When the Au–Sb complex (Au_Si–Sb_Si) in diamond cubic Si [Fd-3m] (charge 0, spin 1, about C3v symmetry, nucleus: Si with 4 Si at 2.36 Å, 7.69 Å from the atom with the most spin, mean of 6 alike) is calculated with r²SCAN on HSE06 geometries (remark: the ground state is unsure), the net spin within the atom's Voronoi cell is 0.015 electrons.

When Pd at the coincidence boundary between Cu (111) and hexagonal wurtzite AlN (000-1) terminated by N (1 solute per 0.72 nm², 13:9 surface unit cell match, twist angle 13.9°, AlN strain -2.2% and -2.2%) is calculated with DFT-PBEsol (remark: not checked against measurements; an idealized interface, with no sites tried inside the AlN; the cell's two interfaces act on each other across the thin layer), the solute binding energy at the most stable site relative to a substitutional site in bulk Cu, negative if bound is -0.04 eV.

When the Hf–vacancy complex (Hf_La–V_O) in hexagonal La2O3 [P-3m1] (charge -3, spin 1, on the O site with 4 La at a mean 2.39 Å, about Cs symmetry, nucleus: La with 6 O at 2.38 to 3.01 Å, with the most spin) is calculated with r²SCAN on HSE06 geometries (remark: hardly checked against measurements for such a metal; the ground state is unsure; the orbital term is left out, and may be large; the isotropic part lacks core polarization), the isotropic hyperfine constant a_iso of ¹³⁹La is 79.0 MHz and the b(¹³⁹La) (A∥ = a_iso + 2b) is -5.43 MHz.

We ran DFT-PBEsol on the band of the B-O stretch of O bonded to B and Si (one mode per cell) at the reacting site after the step O-H* + BCl3 → O-BCl2* + HCl on OH-terminated α-cristobalite SiO2(101) with 4.9 single Si-OH groups per nm² (in-plane cell area of 1.6 nm²) (remark: such values missed their lab check in r2SCAN+rVV10; the product may have lower forms) and found that its harmonic vibrational wavenumber ν̃ is 1359 cm⁻¹.

We ran r²SCAN-D4/SMD//B3LYP-D4 on aqueous-phase scission of the silicon–nitrogen bond in Si(OH)3-N(CH3)SiH3 (a molecular model for SiCN) by HF (1 M etchant, 3 more waters treated explicitly, associative channel) (remark: this method missed its lab check; the change with temperature is unreliable; ωB97M-V's Si-N barriers are far below those from measured etch rates) and found that its log10(k_Eyring/s⁻¹) per bond at 80 °C with 1 mol/L etchant is 6.7.

We ran r²SCAN on HSE06 geometries on a Tc dopant on a Zr site (Tc_Zr) in monoclinic ZrO2 (charge -1, spin 1, about C1 symmetry, nucleus: Zr with 7 O at 2.06 to 2.28 Å, 3.34 Å from the atom with the most spin) (remark: hardly checked against measurements for such a metal; the isotropic part is numerically unsure by about 3 MHz; the isotropic part lacks core polarization; in a test radical the isotropic part was over 25% off the all-electron value) and found that its isotropic hyperfine parameter a for zirconium-91 is -4.34 MHz.

When W_C at the 90° Shockley partial in C [Fd-3m] (Burgers vector 1/6⟨112⟩, line along ⟨110⟩, glide plane (111), core structure: glide set, with the double-period reconstruction, one defect per 10.1 Å of line) is calculated with DFT (r2SCAN), the nearest-neighbour distance of W in the bulk, charge state 0 is 1.86 Å, the Lowdin charge of W, bulk defect in charge state 0 is 0.85 e, the Hirshfeld-projected atomic moment of tungsten in the bulk for defect charge 0 is 1.30 μB and the relaxation volume in the bulk, charge state 0 is 15.5 Å3.

When Mg substituting for W at the (112)[1-10] symmetric tilt grain boundary in C11b WSi2 (one solute atom per 0.82 nm²) is calculated with RPBE (remark: not checked against measurements), the lowest segregation energy, referenced to a substitutional site in bulk WSi2 (negative values favour segregation) is -1.18 eV.

When an Al atom (bonded to 3 O at 1.81 to 1.96 Å and 1 Al at 2.66 Å; 1.3 Å from the defect's centre; 4.6 Å into the amorphous Al2O3 from the interface) at an O vacancy (charge 0; 3.8 Å into the amorphous Al2O3 from the interface) in a stack of Al2O3-covered Si(001) is calculated with PBEsol ΔSCF on HSE06 geometries (remark: atoms' shifts narrowly missed their lab check; one small model of the interface; includes a wider rearrangement of the stack; the frozen core made Al's shifts 12% off in test molecules), the EB(Al 2p, with defect) − EB(Al 2p, same atom without defect) is -0.52 eV, the Al 2p binding-energy shift excluding final-state screening, vs. the same atom with no defect is 0.06 eV and the Al 2p chemical shift due to final-state effects, relative to the same atom in the defect-free system is -0.58 eV.

We ran DFT (r2SCAN) on Hf on Si's site next to a vacancy of N in β-Si3N4 [P63/m] (charge -3, on the N site with 3 Si at 1.73 to 1.74 Å, atom: N with 2 Si at 1.65 to 1.67 Å and 1 Hf at 2.05 Å, 2.1 Å from the defect) (remark: the vacancy's electrons may be shared out unevenly) and found that its net Bader charge on N in the ground state is -2.19 e and its N Bader charge variation ΔQ with respect to the perfect lattice is 0.12 e.

When the reaction SiH3CH3* → SiH2CH3* + H* on Si-terminated tetragonal MoSi2(112) precovered with 16.9 F per nm² (1.24 nm² cell) is calculated with optB88-vdW//rev-vdW-DF2 (remark: not checked against measurements; the surface itself rearranges; the layer rearranges into a higher form than its reference, and a lower one may exist; an adsorbed state may be short-lived; the layer has a lower arrangement that the search missed; may include a further rebuilding of the surface), the ΔEr (each adsorbed species calculated separately) is 0.53 eV.

We ran ωB97M-V/SMD//B3LYP-D4 on the aqueous cleavage of the Al-P bond of Al(OH)2(H2O)-PH2 (a cluster model of AlP) by water (3 further explicit waters, in pure water, hydrolysis) (remark: this method missed its lab check; includes the metal's uptake of water; the metal may hold too few waters) and found that its relative electronic energy of the pre-reactive complex (separated reactants set to zero) is -63.3 kJ mol⁻¹, its electronic energy of the transition state relative to the separated reactants (Al-P breaks and H transfer) is -14.8 kJ/mol and its electronic energy change from the isolated reactants to the product complex is -123.3 kJ mol⁻¹.